compound	symmetry	case	theory	remark	result
wurtzite GaN	P63mc	+2% biaxial strain in the (0001) plane	GGA-PBEsol	-	strain energy Es 11.45 meV atom⁻¹; mean biaxial stress (tension positive) 7.946 GPa
GaIn3S2Se2	P3m1, #156	(0001) biaxial strain, ε = +3%	MACE-MPA-0+D3(BJ) (machine-learned potential)	-	strain energy Es 14.46 meV atom⁻¹; mean biaxial stress (tension positive) 2.683 GPa
HfMo3N4	C2/m	+3.6% uniaxial strain along [100], other dimensions held	MACE-MPA-0 (machine-learned potential)	-	strain energy Es 23.98 meV atom⁻¹; σ (uniaxial, tension positive) 18.90 GPa
Li2O2Ta	P-3m1, #164	shear strain of +4.5% between the [010] and [100] directions	GGA-PBEsol	-	strain energy Es 2.874 meV atom⁻¹; τ 2.846 GPa
Cd4SSeTe2	Pm, #6	(001) biaxial strain, ε = +1.2%	GGA-PBEsol	-	strain energy Es 1.544 meV atom⁻¹; mean biaxial stress (tension positive) 0.766 GPa
HfO8SnZr2	Amm2, #38	(010) biaxial strain, ε = -0.5%	CHGNet 0.3.0 (machine-learned potential)	-	strain energy Es 0.315 meV atom⁻¹; mean biaxial stress (tension positive) -0.928 GPa
marcasite FeS2	Pnnm	-2% biaxial strain in the (001) plane	PET-OMAD-S (machine-learned potential)	-	strain energy Es 12.16 meV atom⁻¹; mean biaxial stress (tension positive) -7.661 GPa
HgZn7Te8	Pm	+3% biaxial strain in the (010) plane, other dimensions held	Stillinger-Weber (force field)	-	strain energy Es 19.09 meV atom⁻¹; mean biaxial stress (tension positive) 3.408 GPa
Cd2Hg3S3Te3Zn	Cm, #8	(001) biaxial strain, ε = -0.5%	DFT-LDA	-	strain energy Es 0.414 meV atom⁻¹; mean biaxial stress (tension positive) -0.480 GPa
GeN8Si5	Pm, #6	ε = +3% along [010], all other strain components zero	PET-MAD-S 1.6 (machine-learned potential)	-	strain energy Es 14.56 meV atom⁻¹; σ (uniaxial, tension positive) 14.12 GPa
CoNiSi4	P4/mmm	-0.75% uniaxial strain along [100]	SevenNet-0 (machine-learned potential)	-	strain energy Es 0.139 meV atom⁻¹; σ (uniaxial, tension positive) -0.416 GPa
C	-	two-dimensional structure, uniaxial ε = +1.5% along the shortest lattice translation	LCBOP (force field)	-	strain energy Es 5.572 meV atom⁻¹; σ2D (uniaxial, tensile positive) 4.474 N/m
NbO6Zr2	P-3m1, #164	+3.6% equibiaxial strain in (0001), other strain components zero	r2SCAN meta-GGA	-	strain energy Es 44.94 meV atom⁻¹; mean biaxial stress (tension positive) 17.43 GPa
SnTe	-	sheet, -0.75% uniaxial strain in its plane, at right angles to a shortest lattice vector	GGA-PBEsol	-	strain energy Es 0.301 meV atom⁻¹; σ2D (uniaxial, tensile positive) -0.257 N/m
In2N4ScY	Fmmm, #69	[010] axis strained uniaxially by -1.5%	PET-OMat-S (machine-learned potential)	-	strain energy Es 1.881 meV atom⁻¹; σ (uniaxial, tension positive) -3.092 GPa
GeO8Si3	P2/m, #10	(010) biaxial strain, ε = +1%	CHGNet 0.3.0 (machine-learned potential)	-	strain energy Es 2.013 meV atom⁻¹; mean biaxial stress (tension positive) 3.795 GPa
CuAu-I-type AsGa2Sb	-	(110) biaxial strain, ε = +0.8%	SCAN	-	strain energy Es 1.329 meV atom⁻¹; mean biaxial stress (tension positive) 0.901 GPa
SnWO5	Cc	-3% uniaxial strain along [010]	r2SCAN meta-GGA	-	strain energy Es 5.087 meV atom⁻¹; σ (uniaxial, tension positive) -4.256 GPa
rock-salt LaSb	-	(001) biaxial strain, ε = +1%	PET-OMat-S (machine-learned potential)	-	strain energy Es 2.731 meV atom⁻¹; mean biaxial stress (tension positive) 1.207 GPa
CuAu-I ordered InGaAs2	P-4m2	+0.75% biaxial strain in the (001) plane	PET-MAD-S 1.6 (machine-learned potential)	-	strain energy Es 0.751 meV atom⁻¹; mean biaxial stress (tension positive) 0.622 GPa
H4Li4O10SSe	P1, #1	[100] axis strained uniaxially by +1%	GGA-PBEsol	-	strain energy Es 0.041 meV atom⁻¹; σ (uniaxial, tension positive) 0.438 GPa
Pb2Pd3S2	R-3m, #166	[11-20] axis strained uniaxially by -1%	GGA-PBEsol	-	strain energy Es 0.357 meV atom⁻¹; σ (uniaxial, tension positive) -0.562 GPa
Cd2SeTe2Zn	Imm2, #44	+3% equibiaxial strain in (100), other strain components zero	GGA-PBEsol	-	strain energy Es 16.55 meV atom⁻¹; mean biaxial stress (tension positive) 2.872 GPa
O2V	Pmc2_1, #26	(001) biaxial strain, ε = +1.5%	PET-OMat-S (machine-learned potential)	not the ground state	strain energy Es 4.232 meV atom⁻¹; mean biaxial stress (tension positive) 3.872 GPa